Crystal & Symmetry & System & Theory & Remark & Heat of formation [eV atom⁻¹] & experiment \\
\hline
Na$_{3}$AsP$_{2}$H$_{18}$ & P$\bar{3}$m1 & - & PBE & - & 0.2 & - \\
CaMgO$_{2}$ & R$\bar{3}$m & - & PBE+D3(BJ) & doubtful: it includes the strain energy of another functional's geometry & -2.9 & - \\
ZnCdTe$_{2}$ & P3m1 & - & PBEsol & - & -0.4 & - \\
MoWO$_{6}$ & Pm & - & r2SCAN & doubtful: it includes the strain energy of another functional's geometry & -2.1 & - \\
V$_{2}$TaC$_{3}$ & Immm & - & PBE & - & -0.5 & - \\
SnRbCsI$_{6}$ & F$\bar{4}$3m & - & MACE-MPA-0 (machine-learned potential) & - & -1.1 & - \\
GaK$_{2}$CsCl$_{6}$ & Fm$\bar{3}$m & - & PBEsol & - & -1.6 & - \\
V$_{2}$Mg$_{2}$LiNaO$_{8}$ & Amm2 & - & rSCAN & doubtful: it includes the strain energy of another functional's geometry & -2.7 & - \\
A-type lanthana & - & - & SevenNet-0 (machine-learned potential) & - & -3.5 & formation enthalpy = -1794 kJ/mol (A-type) \\
Al$_{5}$GaAs$_{6}$ & Pm & - & SevenNet-l3i5 (machine-learned potential) & - & -0.5 & - \\
Al$_{6}$AsP$_{3}$Sb$_{2}$ & C2 & - & PBEsol & - & -0.3 & - \\
HgCdCs$_{2}$F$_{6}$ & Fm$\bar{3}$m & - & PBE & - & -2.2 & - \\
Mg3Cd5Zn2S6Se4 & P1 & - & r2SCAN & - & -1.0 & - \\
CdSr$_{3}$Ge$_{4}$Si & Cm & - & PET-MAD-S 1.6 (machine-learned potential) & - & -0.5 & - \\
ZnTl$_{2}$GeSe$_{4}$ & I$\bar{4}$2m & - & LDA & doubtful: it includes the strain energy of another functional's geometry & -0.4 & - \\
AlInCdS$_{4}$ & R3m & atomically thin sheet, 1 ML & r2SCAN+D3(BJ) & doubtful: it includes the strain energy of another functional's geometry & -0.9 & - \\
1T-nickel ditelluride & P$\bar{3}$m1 & - & PBEsol & doubtful: it includes the strain energy of another functional's geometry & -0.3 & formation enthalpy = -21 kcal/mol (298 K) \\
CdI2-type magnesium iodide & - & - & rev-vdW-DF2 & doubtful: it includes the strain energy of another functional's geometry & -1.4 & formation enthalpy = -84.8 kcal/mol \\
Hg$_{3}$Ca$_{3}$AsP$_{2}$ & P$\bar{6}$2m & - & PBE & - & -0.6 & - \\
ZnHgS$_{2}$ & P3m1 & - & PET-MAD-S 1.6 (machine-learned potential) & - & -0.6 & - \\
Hf2SiGeO8 & Fmm2 & - & MACE-MPA-0 (machine-learned potential) & - & -2.9 & - \\
AlInGa6P4As4 & P1 & - & r2SCAN & doubtful: it includes the strain energy of another functional's geometry & -0.5 & - \\
BiSb$_{3}$Te$_{6}$ & Pm & - & PET-OMat-S+D3(BJ) (machine-learned potential) & - & -0.2 & - \\
MgSiO3 & C2/m & - & PBE & - & -2.9 & MgSiO3 (enstatite (α1), Pbca): formation enthalpy = -1550 kJ/mol (298 K) \\
Ga6PAs2Sb3 & Pm & - & TPSS & doubtful: it includes the strain energy of another functional's geometry & -0.2 & - \\
PtCoSi$_{4}$ & R$\bar{3}$m & - & LDA & doubtful: it includes the strain energy of another functional's geometry & -0.6 & - \\
SnPbHg$_{2}$S$_{4}$ & Cmmm & - & PBEsol & - & -0.3 & - \\
Pt$_{2}$Pd$_{2}$GeSi$_{3}$ & Pm & - & PBEsol & - & -0.6 & - \\
AlGa$_{2}$In$_{3}$P$_{6}$ & P3m1 & - & PBEsol & - & -0.3 & - \\
Ga$_{4}$Ag$_{4}$S$_{6}$TeSe & P1 & - & PET-OMat-S (machine-learned potential) & - & -0.5 & - \\
pyrite-type palladium disulfide & Pa$\bar{3}$ & - & PW91 & doubtful: it includes the strain energy of another functional's geometry & -0.2 & PdS2 (Pbca): formation enthalpy = -19.4 kcal/mol (298 K) \\
Sn$_{3}$Si$_{2}$C$_{4}$Ge & P1 & - & PBE & - & 0.5 & - \\